DFT results

Q: What does r2SCAN on HSE06 geometries give for a W substitutional on In in InGaZnO4 (space group P2/m) (Ga and Zn ordered in rows, charge +1, spin 1, on the In site with 6 O at a mean 2.19 Å, about C2h symmetry, nucleus: Zn with 4 O at 1.96 to 2.04 Å, 3.55 Å from the atom with the most spin, mean of 4 alike) (remark: sensitive to the k-mesh; the isotropic part lacks core polarization)?
A: The isotropic ⁶⁷Zn hyperfine coupling a is 3.25 MHz and the axial ⁶⁷Zn hyperfine coupling b (A∥ = a + 2b) is 0.17 MHz.

Task: estimate the PBEsol on HSE06 geometries result for a Pd substitutional on Zn in wurtzite ZnO (charge 0, spin 1, about Cs symmetry, nucleus: Zn with 4 O at 1.96 to 1.98 Å, 3.16 Å from the atom with the most spin, mean of 2 alike) (remark: the isotropic part lacks core polarization).
Answer: isotropic ⁶⁷Zn hyperfine coupling a -1.14 MHz and axial ⁶⁷Zn hyperfine coupling b (A∥ = a + 2b) -0.58 MHz